First-principles data

When tetragonal GaIrMg (space group I4mm) is calculated with DFT (r2SCAN), the E_above_hull is 89 meV/atom.
We ran DFT (r2SCAN) on triclinic NbLi₂O₃ (space group P1̄) and found that its E_above_hull is 76 meV/atom, its cohesive energy is 5.56 eV/atom, its total density of states (TDOS) at E_F is 0.03 per eV per atom, its unrenormalized Sommerfeld coefficient γ_0 is 0.36 mJ/(mol K²) and its ρ is 4.57 g/cc.
When CuIn8 (space group I4/mmm) is calculated with DFT (r2SCAN), the E_above_hull is 123 meV/atom.
When tetragonal Ca₅Ge₂Bi (space group I4/mcm) is calculated with DFT (r2SCAN), the E_above_hull is 0.0 meV/atom, the cohesive energy is 3.42 eV/atom and the formation energy with SOC is -0.857 eV/atom.
When hexagonal Fe₁₂Yb₂P₇ (space group P6̄) is calculated with DFT (r2SCAN), the E_above_hull is 24 meV/atom.
When Ba6RhSe2I3 (space group C2/m) is calculated with r2SCAN+rVV10, the E_above_hull is 7 meV/atom, the total density of states (TDOS) at E_F is 0.46 per eV per atom and the unrenormalized Sommerfeld coefficient γ_0 is 13.1 mJ/(mol K²).
We ran DFT (r2SCAN) on monoclinic TcMnMg₂N₄ (space group P2) and found that its E_above_hull is 10 meV/atom, its cohesive energy is 4.71 eV/atom and its ρ is 5.62 g/cc.
When tetragonal GaMn₃Ti₄ (space group P4/mmm) is calculated with DFT (r2SCAN), the E_above_hull is 7 meV/atom.
When Na3GdF7 (space group P1) is calculated with DFT (r2SCAN), the E_above_hull is 74 meV/atom, the cohesive energy is 4.38 eV/atom and the ρ is 3.87 g/cc.
When orthorhombic Cr₂Sr₃O₇ (space group Cmce) is calculated with r2SCAN+U, the E_above_hull is 6 meV/atom and the ρ is 5.41 g/cc.
When La6PN4 (space group Cmcm) is calculated with DFT (r2SCAN), the E_above_hull is 8 meV/atom, the cohesive energy is 5.65 eV/atom, the total density of states (TDOS) at E_F is 0.28 per eV per atom, the unrenormalized Sommerfeld coefficient γ_0 is 7.4 mJ/(mol K²) and the ρ is 6.57 g/cc.
When rhombohedral In₅Ba₆N (space group R3̄c) is calculated with DFT (r2SCAN), the E_above_hull is 0.0 meV/atom, the cohesive energy is 3.05 eV/atom, the total density of states (TDOS) at E_F is 0.27 per eV per atom and the unrenormalized Sommerfeld coefficient γ_0 is 7.7 mJ/(mol K²).
When triclinic SnIn₆Mg₂ (space group P1̄) is calculated with DFT (r2SCAN), the E_above_hull is 53 meV/atom.
We ran r2SCAN+U on trigonal KCoSe₂O₈ (space group P3̄) and found that its E_above_hull is 19 meV/atom and its ρ is 3.82 g/cc.
We ran DFT (r2SCAN) on orthorhombic AlCo₂Ho₆ (space group Immm) and found that its E_above_hull is 7 meV/atom.
We ran DFT (r2SCAN) on rhombohedral In₁₇Ca₂ (space group R3̄m) and found that its E_above_hull is 50 meV/atom.
When cubic ZnCo₄Ti (space group F4̄3m) is calculated with DFT (r2SCAN), the E_above_hull is 66 meV/atom.
When rhombohedral Zr₂MgC (space group R3m) is calculated with DFT (r2SCAN), the E_above_hull is 33 meV/atom, the cohesive energy is 5.70 eV/atom, the total density of states (TDOS) at E_F is 0.46 per eV per atom, the unrenormalized Sommerfeld coefficient γ_0 is 4.32 mJ/(mol K²) and the ρ is 4.75 g/cc.
When tetragonal Mn₃Nb₂Ti (space group P4/mmm) is calculated with DFT (r2SCAN), the E_above_hull is 54 meV/atom.
We ran r2SCAN+rVV10 on triclinic VOIBr₂ (space group P1̄) and found that its E_above_hull is 108 meV/atom, its cohesive energy is 3.65 eV/atom, its ρ is 4.58 g/cc and its formation energy with SOC is -1.206 eV/atom.
When Y3Al3Si (space group Imm2) is calculated with DFT (r2SCAN), the E_above_hull is 87 meV/atom, the cohesive energy is 4.56 eV/atom, the total density of states (TDOS) at E_F is 0.45 per eV per atom and the unrenormalized Sommerfeld coefficient γ_0 is 7.49 mJ/(mol K²).
When tetragonal In₈Ca (space group I4/mmm) is calculated with DFT (r2SCAN), the E_above_hull is 50 meV/atom.
We ran DFT (r2SCAN) on rhombohedral RbTeF₆ (space group R3̄m) and found that its E_above_hull is 66 meV/atom, its cohesive energy is 3.43 eV/atom, its ρ is 3.92 g/cc and its formation energy with SOC is -2.378 eV/atom.
When monoclinic V₆O₅F₁₉ (space group Cm) is calculated with r2SCAN+U+rVV10, the E_above_hull is 15 meV/atom.